{"compound": "amorphous InGaZnO4 of low density (4.75 g/cm³)", "system": "12 O atoms (those within 4 Å of the defect) at interstitial H (charge -1; as H on metal; nearest metals Zn at 1.7 Å, In at 2.2 Å, In at 2.2 Å, Ga at 2.9 Å and In at 3.3 Å)", "method": "DFT-r2SCAN", "remark": "not checked against measurements; a learned potential made the glass; usually not the lowest form at this charge; includes a lasting rearrangement of the glass; without the cell's charged background, about 0.2 eV higher per unit of positive charge", "average O 1s XPS binding-energy shift (initial-state approximation, referenced to the same atoms without the defect) [eV]": -0.19}